Simulation summary

The point defect Vac_{Sc} (q = 0) in Sc2IrAg (space group Fm-3m) (periodic cell with 32 atoms) was studied in HSE06, where its density of states within about 0.4 eV of the Fermi level equals 0.477 states/eV per atom. YScIn2N4 (space group P4mm) was studied in DD-RSH-CAM, where its computed widest gap near the Fermi level equals 1.798 eV and its computed gap between filled and empty levels equals 1.798 eV. The (001) surface of CoRuP2 (space group P21/m) (11.5 Å film) was studied in HSE06, where its computed band gap equals 0.0 eV. Within PBEsol, a neutral Na-on-Sr antisite in NaSr2Ta3O9 (space group P-3m1) (30-atom cell) is found to have a mean outward shift of the defect site's first shell of neighbours of 0.017 Å and a largest shift of a host atom of 0.144 Å. A neutral Ra vacancy in Ra2ZrO4 (space group I4/mmm) (35-atom cell) was studied in mBEEF, where its computed widest gap near the Fermi level equals 3.670 eV and its computed gap between filled and empty levels equals 0.000 eV. Within SevenNet-0+D3(BJ) (machine-learned potential), MgZnAl4O8 (space group Amm2) is found to have a formation energy of -2.8 eV/atom. A 2D sheet of WMoS3Se (space group P2/m) (2-layer slab) was studied in rev-vdW-DF2, where its electron affinity equals 4.5 eV. Within LDA, the point defect Rb_{Na} in Na2CdBr4 (space group Cmmm) (1 out of 8) is found to have a substitution energy of 0.0 eV. Within PBEsol, the (101) surface of Ti4CoGe3 (space group I4/mcm) (8.8 Å film) is found to have a work function of 4.2 eV. Within MS-PBEl, Sr3Co2RhIr3Ge6 (space group F222) (remark: doubtful: it includes the strain energy of another functional's geometry) is found to have a formation energy of -0.6 eV/atom. A 2D sheet of Sn2NiF6 (space group P-3) (1-layer slab) was studied in r²SCAN+rVV10, where its net magnetic moment equals 0.2 μB/atom. The (0001) surface of Au7Ag2 (space group P-31m) (14.2 Å film) was studied in r2SCAN, where its computed band gap equals 0.0 eV. A (110) slab of GeSi2 (space group I41/amd) (H-capped slab of thickness 8.3 Å) was studied in HSE06, where its computed band gap equals 2.1 eV. The point defect Vac_{Mg} (q = 0) (site 4 of 5) in anti-B-sesquioxide-type Mg3N2 (periodic cell with 45 atoms) was studied in LDA (remark: doubtful: the moment doesn't fit the electron count, so bands are partly filled on this k-mesh), where its net spin moment of the cell equals 1.875 μB and its largest spin moment on one atom equals 0.239 μB. A (001) slab of K2NiF4 (space group I4/mmm) (19.4 Å thick) was studied in PBEsol+DMFT (remark: not the ground state), where its largest lasting moment of a d shell in the paramagnet equals 1.931 μB and its largest instantaneous moment of a d shell equals 1.948 μB. The (11-20) surface of AgCu3Ni2Sn2 (space group R-3m) (10.7 Å film) was studied in PBEsol, where its density of states within about 0.2 eV of the Fermi level equals 0.428 states/eV per atom. Within PBEsol, the point defect Vac_{Si} (q = 0) (site 3 of 4) in W3Ti5Si8 (space group Pmm2) (periodic cell with 32 atoms) is found to have a density of states within about 0.4 eV of the Fermi level of 0.622 states/eV per atom. A (110) slab of Pd5Zn4Al (space group P4/mmm) (8.6 Å thick) was studied in r2SCAN, where its surface energy equals 1.3 J/m2. Within optB88-vdW, InB4Sb5 (space group Cm) is found to have a density of states within about 0.4 eV of the Fermi level of 0.093 states/eV per atom. Within HSE06+D3(BJ), ZrTi2Sn2Se10 (space group C2/m) (remark: doubtful: it includes the strain energy of another functional's geometry) is found to have a formation energy of -0.9 eV/atom. The (100) surface of Mg2AgAlS4 (space group I-42m) (5.7 Å film) was studied in HSE12s, where its computed band gap equals 2.6 eV. Within MACE-MPA-0+D3(BJ) (machine-learned potential), the point defect Vac_{Sn} (q = 0) (next to 6 Se) in TiSnSSe3 (space group P3m1) (vs. pure elements, 36 atoms/cell) is found to have a formation energy of 3.7 eV. Within rVV10, a sheet of HBiSe2O6 (space group Cmc21) (2 layers) is found to have a height between the outermost atoms of 14.63 Å and a mean spacing of the layers of 8.780 Å. Sc2Rh4Ag2B (space group I4/mmm) was studied in PBEsol, where its bulk modulus equals 179 GPa.